Relaxed structures from a DFT study of O on P's site at the In core of the Lomer edge dislocation in InP (F-43m)

They can include metastable forms and reference structures, such as a clean host or a free molecule. Learned potentials proposed many of the starting structures, and made any amorphous part.

The defect in the dipole's cell (In280OP279, charge +1), relaxed in r2SCAN:
560
Lattice="20.6708 -20.9767 -2.0937 20.6722 20.9767 2.0832 0 0 16.707" pbc="T T T"
In 20.629 -18.773 -0.005
P 18.684 -17.198 -0.005
P 22.749 -17.229 -0.006
In 21.25 -12.767 -0.006
In 25.382 -12.787 -0.007
In 17.2 -12.64 -0.005
In 13.129 -12.442 -0.004
P 23.334 -11.255 -0.007
P 27.528 -11.317 -0.008
P 19.274 -11.195 -0.005
P 11.022 -11.087 -0.003
P 15.227 -11.09 -0.005
In 8.95 -6.917 -0.004
In 13.094 -6.917 -0.005
In 17.194 -6.834 -0.007
In 21.214 -6.748 -0.008
In 25.364 -6.735 -0.008
In 29.586 -6.654 -0.008
In 33.801 -6.654 -0.009
P 11.022 -5.534 -0.01
P 6.929 -5.435 -0.006
P 15.115 -5.435 -0.007
P 19.139 -5.239 -0.011
P 23.247 -5.229 -0.008
P 27.422 -5.177 -0.008
P 35.964 -5.177 -0.01
P 31.694 -5.062 -0.009
In 9.648 -1.24 0.015
In 12.396 -1.241 0.015
In 5.611 -0.928 -0.039
In 16.432 -0.928 -0.042
In 1.514 -0.785 -0.005
In 20.53 -0.785 -0.01
In 24.716 -0.743 -0.008
In 38.671 -0.743 -0.012
In 28.981 -0.649 -0.008
In 34.407 -0.649 -0.01
P 20.193 -20.213 2.088
In 23.097 -15.773 2.09
In 18.986 -15.738 2.085
P 25.251 -14.294 2.084
P 21.091 -14.238 2.085
P 17.108 -14.071 2.085
In 19.294 -9.751 2.084
In 23.363 -9.757 2.084
In 27.543 -9.783 2.088
In 11.022 -9.686 2.086
In 15.216 -9.688 2.085
P 8.922 -8.317 2.086
P 13.121 -8.317 2.085
P 17.271 -8.249 2.085
P 21.315 -8.22 2.083
P 25.448 -8.25 2.084
P 29.623 -8.206 2.082
In 11.022 -4.144 2.086
In 7.047 -4.03 2.086
In 14.997 -4.03 2.085
In 18.936 -3.79 2.083
In 23.041 -3.748 2.083
In 27.277 -3.667 2.082
In 36.11 -3.668 2.08
In 31.694 -3.514 2.081
P 9.064 -2.596 2.085
P 12.98 -2.596 2.086
P 5.218 -2.313 2.087
P 16.826 -2.313 2.084
P 20.909 -2.233 2.083
P 25.066 -2.212 2.082
P 38.32 -2.212 2.079
P 29.373 -2.117 2.081
P 34.014 -2.117 2.08
In 7.698 1.695 2.086
In 14.346 1.695 2.084
In 4.022 2.164 2.088
In 18.022 2.164 2.083
In 22.086 2.204 2.083
In 26.134 2.249 2.082
In 37.254 2.249 2.079
In 29.923 2.762 2.081
In 33.464 2.762 2.08
P 6.224 3.695 2.087
P 15.82 3.695 2.084
P 19.966 3.747 2.084
P 24.032 3.778 2.083
O 11.023 4.102 2.085
P 27.824 4.081 2.081
P 35.564 4.081 2.08
P 31.694 4.479 2.081
In 8.906 8.053 2.086
In 13.139 8.052 2.085
In 17.333 8.189 2.084
In 21.466 8.209 2.083
In 25.515 8.336 2.081
In 29.587 8.535 2.081
P 11.023 9.607 2.085
P 15.187 9.66 2.084
P 19.382 9.721 2.083
P 23.441 9.782 2.082
P 27.488 9.887 2.081
In 25.522 14.143 2.079
In 17.352 14.241 2.083
In 21.502 14.229 2.081
P 19.469 15.748 2.082
P 23.576 15.737 2.077
In 11.022 4.918 3.964
In 20.686 -18.764 4.172
P 22.845 -17.257 4.171
P 18.718 -17.206 4.172
In 21.253 -12.766 4.175
In 25.386 -12.791 4.175
In 17.202 -12.64 4.174
In 13.129 -12.441 4.174
P 23.338 -11.256 4.173
P 27.546 -11.34 4.172
P 19.276 -11.194 4.174
P 11.022 -11.087 4.175
P 15.228 -11.09 4.174
In 8.95 -6.917 4.177
In 13.094 -6.916 4.176
In 17.194 -6.833 4.176
In 21.214 -6.748 4.174
In 25.365 -6.736 4.175
In 29.587 -6.655 4.171
In 33.8 -6.655 4.171
P 11.022 -5.534 4.181
P 6.929 -5.435 4.178
P 15.115 -5.435 4.177
P 19.14 -5.239 4.178
P 23.247 -5.229 4.174
P 27.423 -5.178 4.172
P 35.964 -5.178 4.17
P 31.694 -5.062 4.171
In 9.648 -1.24 4.155
In 12.396 -1.24 4.156
In 5.612 -0.927 4.213
In 16.432 -0.927 4.21
In 1.514 -0.785 4.181
In 20.53 -0.785 4.176
In 24.716 -0.742 4.173
In 38.671 -0.742 4.169
In 28.981 -0.649 4.17
In 34.407 -0.649 4.169
P 3.696 0.718 4.187
P 18.348 0.718 4.183
P 22.522 0.763 4.176
P 26.72 0.829 4.173
P 36.668 0.83 4.169
P 30.578 1.38 4.169
P 32.809 1.38 4.169
In 6.626 5.138 4.207
In 15.419 5.138 4.205
In 19.618 5.203 4.18
In 23.73 5.238 4.172
In 27.704 5.513 4.17
In 35.684 5.513 4.169
In 31.694 5.832 4.169
P 8.879 6.482 4.16
P 13.165 6.482 4.159
P 17.464 6.682 4.174
P 21.625 6.738 4.174
P 25.608 6.905 4.171
P 29.592 7.144 4.17
P 33.796 7.145 4.169
In 11.023 11.17 4.172
In 15.174 11.194 4.179
In 19.353 11.219 4.174
In 23.422 11.226 4.171
In 27.499 11.288 4.17
P 17.268 12.727 4.175
P 25.445 12.728 4.17
P 13.093 12.771 4.175
P 21.401 12.757 4.172
In 19.675 17.228 4.173
In 23.78 17.186 4.171
P 21.807 18.743 4.171
P 7.831 0.517 4.271
P 14.213 0.517 4.269
P 11.022 3.259 6.107
P 20.223 -20.208 6.26
In 23.116 -15.781 6.26
In 18.996 -15.74 6.26
P 25.275 -14.311 6.257
P 21.105 -14.247 6.259
P 17.114 -14.076 6.261
In 19.295 -9.751 6.264
In 23.365 -9.758 6.263
In 27.549 -9.797 6.263
In 11.022 -9.686 6.264
In 15.216 -9.689 6.264
P 8.923 -8.317 6.267
P 13.121 -8.317 6.265
P 17.271 -8.25 6.265
P 25.454 -8.257 6.262
P 21.317 -8.221 6.264
P 29.624 -8.21 6.259
In 11.022 -4.122 6.267
In 7.067 -4.019 6.264
In 14.977 -4.019 6.263
In 18.932 -3.789 6.274
In 23.036 -3.745 6.263
In 27.275 -3.666 6.26
In 36.113 -3.666 6.258
In 31.694 -3.512 6.259
P 9.071 -2.568 6.26
P 12.973 -2.569 6.26
P 5.223 -2.317 6.308
P 16.82 -2.317 6.305
P 20.902 -2.23 6.268
P 25.062 -2.21 6.262
P 38.325 -2.21 6.259
P 29.372 -2.116 6.26
P 34.016 -2.116 6.258
In 8.507 2.056 6.26
In 13.538 2.056 6.259
In 4.187 2.178 6.265
In 17.858 2.178 6.26
In 22.03 2.213 6.26
In 26.113 2.252 6.259
In 37.275 2.252 6.255
In 29.919 2.763 6.257
In 33.469 2.763 6.257
P 6.439 3.615 6.262
P 15.605 3.615 6.26
P 19.871 3.719 6.26
P 23.997 3.771 6.26
P 27.813 4.077 6.258
P 35.574 4.077 6.256
P 31.694 4.477 6.256
In 8.933 8.023 6.261
In 13.112 8.022 6.26
In 17.33 8.186 6.266
In 21.464 8.21 6.263
In 25.514 8.337 6.26
In 29.587 8.535 6.259
P 11.023 9.604 6.26
P 15.17 9.637 6.264
P 19.378 9.72 6.264
P 23.44 9.783 6.261
P 27.487 9.887 6.26
In 25.522 14.143 6.261
In 17.352 14.24 6.266
In 21.501 14.228 6.263
P 19.469 15.748 6.264
P 23.576 15.737 6.265
In 20.696 -18.762 8.348
P 22.854 -17.258 8.347
P 18.724 -17.207 8.348
In 21.259 -12.772 8.348
In 25.396 -12.804 8.347
In 17.205 -12.643 8.349
In 13.13 -12.445 8.35
P 27.558 -11.356 8.346
P 23.348 -11.265 8.347
P 19.281 -11.2 8.349
P 15.23 -11.094 8.35
In 25.364 -6.736 8.348
In 29.587 -6.655 8.347
In 33.8 -6.655 8.346
P 27.422 -5.178 8.348
P 35.965 -5.178 8.346
P 31.694 -5.063 8.346
In 9.653 -1.214 8.348
In 12.391 -1.214 8.348
In 20.486 -0.767 8.349
In 24.696 -0.735 8.348
In 38.692 -0.735 8.344
In 28.973 -0.645 8.346
In 34.414 -0.645 8.345
P 7.945 0.637 8.34
P 14.098 0.637 8.338
P 22.492 0.768 8.348
P 26.706 0.83 8.348
P 36.682 0.831 8.344
P 30.578 1.381 8.346
P 32.81 1.381 8.345
In 11.022 4.807 8.294
In 19.599 5.196 8.35
In 23.72 5.237 8.348
In 27.699 5.511 8.346
In 35.688 5.511 8.345
In 31.694 5.83 8.345
P 8.918 6.441 8.34
P 13.127 6.441 8.339
P 17.44 6.665 8.347
P 21.61 6.729 8.348
P 25.601 6.901 8.347
P 29.59 7.141 8.345
P 33.798 7.141 8.344
In 27.5 11.288 8.349
P 11.022 -11.092 8.35
In 8.953 -6.912 8.355
In 13.09 -6.911 8.353
In 17.187 -6.829 8.351
In 21.211 -6.745 8.353
P 11.022 -5.524 8.356
P 6.935 -5.429 8.355
P 15.109 -5.429 8.354
P 19.135 -5.238 8.362
P 23.245 -5.228 8.351
In 1.558 -0.767 8.353
In 5.726 -0.833 8.357
In 16.318 -0.833 8.354
P 3.747 0.738 8.354
P 18.296 0.738 8.35
In 6.649 5.11 8.355
In 15.396 5.11 8.353
In 11.023 11.165 8.351
In 15.167 11.179 8.355
In 19.351 11.218 8.353
In 23.421 11.226 8.35
P 17.262 12.719 8.353
P 25.445 12.726 8.35
P 13.092 12.766 8.352
P 21.399 12.756 8.353
In 19.681 17.232 8.352
In 23.784 17.187 8.361
P 21.814 18.747 8.356
P 20.223 -20.209 10.436
In 23.116 -15.781 10.435
In 18.996 -15.74 10.436
P 25.275 -14.311 10.437
P 21.105 -14.248 10.436
P 17.114 -14.076 10.437
In 19.293 -9.752 10.435
In 23.367 -9.761 10.432
In 27.549 -9.798 10.43
In 11.022 -9.69 10.438
In 15.215 -9.69 10.437
P 8.924 -8.32 10.439
P 13.119 -8.32 10.438
P 17.269 -8.251 10.437
P 25.454 -8.258 10.433
P 21.318 -8.226 10.435
P 29.624 -8.211 10.433
In 11.022 -4.109 10.439
In 7.066 -4.009 10.44
In 14.978 -4.009 10.438
In 18.899 -3.758 10.437
In 23.022 -3.739 10.435
In 27.268 -3.663 10.434
In 36.119 -3.663 10.432
In 31.694 -3.51 10.433
P 9.069 -2.558 10.439
P 12.975 -2.559 10.439
P 5.258 -2.27 10.44
P 16.786 -2.27 10.437
P 20.886 -2.22 10.436
P 25.052 -2.207 10.435
P 38.335 -2.207 10.432
P 29.368 -2.114 10.434
P 34.02 -2.114 10.433
In 8.513 2.018 10.44
In 13.531 2.019 10.438
In 4.206 2.188 10.441
In 17.838 2.188 10.437
In 22.02 2.215 10.436
In 26.109 2.253 10.435
In 37.279 2.254 10.432
In 29.918 2.763 10.434
In 33.469 2.763 10.434
P 11.022 3.23 10.439
P 6.458 3.612 10.44
P 15.586 3.612 10.438
P 19.861 3.719 10.437
P 23.991 3.769 10.436
P 27.812 4.076 10.434
P 35.576 4.076 10.433
P 31.694 4.476 10.434
In 8.949 8.001 10.44
In 13.096 8.001 10.439
In 17.32 8.173 10.437
In 21.457 8.204 10.437
In 25.511 8.334 10.435
In 29.586 8.532 10.434
P 11.022 9.599 10.439
P 15.158 9.62 10.438
P 19.368 9.711 10.437
P 23.435 9.777 10.436
P 27.486 9.882 10.435
In 25.529 14.148 10.437
In 17.353 14.24 10.439
In 21.505 14.231 10.442
P 19.471 15.749 10.44
P 23.581 15.739 10.45
In 20.686 -18.764 12.525
P 22.845 -17.258 12.524
P 18.718 -17.206 12.524
In 21.253 -12.767 12.521
In 25.387 -12.792 12.519
In 17.202 -12.641 12.525
In 13.129 -12.443 12.526
P 23.339 -11.258 12.522
P 27.546 -11.341 12.521
P 19.276 -11.196 12.523
P 11.022 -11.09 12.527
P 15.228 -11.092 12.525
In 8.953 -6.913 12.524
In 13.09 -6.912 12.523
In 17.187 -6.83 12.524
In 21.21 -6.747 12.518
In 25.362 -6.735 12.518
In 29.586 -6.654 12.52
In 33.801 -6.654 12.519
P 11.022 -5.525 12.522
P 6.935 -5.43 12.524
P 15.109 -5.43 12.523
P 19.135 -5.239 12.511
P 23.243 -5.227 12.519
P 27.421 -5.177 12.52
P 35.966 -5.178 12.519
P 31.694 -5.062 12.52
In 9.653 -1.214 12.53
In 12.39 -1.214 12.531
In 1.557 -0.768 12.529
In 5.726 -0.833 12.525
In 16.318 -0.833 12.522
In 20.487 -0.768 12.525
In 24.696 -0.736 12.523
In 38.691 -0.736 12.52
In 28.974 -0.646 12.522
In 34.414 -0.646 12.521
P 7.945 0.637 12.54
P 14.098 0.637 12.538
P 3.747 0.738 12.528
P 18.297 0.738 12.523
P 22.492 0.768 12.524
P 26.706 0.83 12.523
P 36.682 0.831 12.52
P 30.577 1.381 12.522
P 32.81 1.381 12.522
In 6.649 5.11 12.525
In 15.396 5.11 12.523
In 19.599 5.195 12.524
In 23.72 5.236 12.524
In 27.7 5.511 12.522
In 35.688 5.511 12.521
In 31.694 5.83 12.522
P 8.918 6.441 12.539
P 13.126 6.441 12.538
P 17.44 6.665 12.527
P 21.61 6.729 12.525
P 25.601 6.9 12.523
P 29.59 7.14 12.522
P 33.798 7.141 12.521
In 11.023 11.164 12.528
In 15.167 11.179 12.522
In 19.349 11.215 12.522
In 23.423 11.225 12.522
In 27.501 11.286 12.522
P 17.262 12.718 12.524
P 25.447 12.726 12.522
P 13.092 12.765 12.526
P 21.398 12.75 12.523
In 19.694 17.238 12.524
In 23.817 17.219 12.524
P 21.83 18.757 12.524
In 11.022 4.807 12.584
P 20.193 -20.213 14.608
In 23.097 -15.774 14.605
In 18.986 -15.739 14.612
P 25.251 -14.295 14.61
P 21.091 -14.239 14.61
P 17.108 -14.072 14.614
In 19.293 -9.751 14.612
In 23.362 -9.757 14.609
In 27.542 -9.783 14.604
In 11.022 -9.687 14.614
In 15.215 -9.689 14.613
P 8.923 -8.317 14.613
P 13.12 -8.317 14.611
P 17.27 -8.25 14.611
P 21.314 -8.22 14.609
P 25.447 -8.25 14.608
P 29.623 -8.206 14.609
In 11.022 -4.123 14.611
In 7.066 -4.019 14.615
In 14.978 -4.019 14.614
In 18.932 -3.79 14.6
In 23.036 -3.746 14.609
In 27.274 -3.666 14.609
In 36.113 -3.667 14.607
In 31.694 -3.513 14.609
P 9.071 -2.569 14.618
P 12.973 -2.569 14.618
P 5.223 -2.318 14.573
P 16.82 -2.317 14.57
P 20.902 -2.231 14.605
P 25.062 -2.21 14.609
P 38.325 -2.21 14.605
P 29.371 -2.116 14.609
P 34.016 -2.116 14.608
In 8.507 2.056 14.619
In 13.537 2.056 14.618
In 4.187 2.178 14.618
In 17.858 2.178 14.613
In 22.03 2.213 14.613
In 26.113 2.252 14.612
In 37.274 2.252 14.609
In 29.919 2.762 14.611
In 33.469 2.762 14.61
P 6.439 3.614 14.618
P 15.605 3.614 14.616
P 19.87 3.719 14.614
P 23.997 3.77 14.612
P 27.813 4.077 14.611
P 35.574 4.077 14.61
P 31.694 4.476 14.611
In 8.933 8.022 14.619
In 13.112 8.022 14.618
In 17.329 8.184 14.609
In 21.463 8.209 14.61
In 25.514 8.335 14.61
In 29.587 8.533 14.61
P 11.023 9.603 14.619
P 15.17 9.636 14.613
P 19.377 9.718 14.612
P 23.44 9.78 14.61
P 27.488 9.884 14.61
In 25.529 14.147 14.609
In 17.354 14.241 14.609
In 21.505 14.23 14.607
P 19.473 15.749 14.609
P 23.581 15.738 14.598
P 11.022 3.259 14.77
P 7.831 0.517 16.609
P 14.212 0.517 16.607
P 3.696 0.718 16.695
P 18.348 0.718 16.691
P 22.522 0.763 16.696
P 26.72 0.829 16.699
P 36.668 0.829 16.695
P 30.578 1.38 16.699
P 32.809 1.38 16.698
In 6.626 5.137 16.673
In 15.418 5.137 16.671
In 19.618 5.203 16.694
In 23.73 5.237 16.7
In 27.704 5.512 16.699
In 35.684 5.512 16.698
In 31.694 5.831 16.699
P 8.879 6.482 16.719
P 13.165 6.481 16.718
P 17.464 6.681 16.701
P 21.625 6.737 16.699
P 25.608 6.904 16.699
P 29.592 7.143 16.699
P 33.796 7.144 16.698
In 11.023 11.17 16.706
In 15.174 11.194 16.696
In 19.354 11.219 16.699
In 23.422 11.225 16.698
In 27.501 11.287 16.698
P 17.269 12.727 16.699
P 25.446 12.727 16.697
P 13.093 12.771 16.702
P 21.402 12.757 16.698
In 19.68 17.231 16.698
In 23.784 17.186 16.687
P 21.814 18.746 16.693
In 11.022 4.917 16.913
